Calculated properties

We ran r2SCAN-L on Ca4FePtO8 in Cmmm and found that its net magnetic moment μ is 0.28 μB/atom.
We ran HSE on a (001)-oriented surface of VOF (vanadium(III) oxyfluoride) in P41212 (4.6 Å film) and found that its net magnetic moment μ is 0.67 μB/atom.
We ran HSE on a (111)-oriented surface of thallium rhenium chloride Tl2ReCl6 in Fm-3m (5.6 Å film) (remark: not the ground state) and found that its net magnetic moment μ is 0.33 μB/atom.
When a (110)-oriented surface of barium copper manganese selenide BaCuMnSe3 in Cmcm (11.4 Å film) is calculated with r²SCAN, the net magnetic moment μ is 0.67 μB/atom.
We ran r²SCAN on a (100)-oriented surface of hafnium niobium titanium oxide HfNbTi2O8 in Cmmm (9.9 Å film) and found that its net magnetic moment μ is 0.08 μB/atom.
When FeLuNO in P4/mmm is calculated with TM, the net magnetic moment μ is 0.98 μB/atom.
When the (100) surface of CaCo2B2N in I4/mmm (6.9 Å film) is calculated with r²SCAN, the net magnetic moment μ is 0.30 μB/atom.
When the (100) surface of MnNi4Ge in C2/m (3.7 Å film) is calculated with GGA-PBEsol, the net magnetic moment μ is 0.87 μB/atom.